Calculated properties

crystal, symmetry, functional, volume [Å³/atom]
NiSnTe, Pca21, r2SCAN, 21.0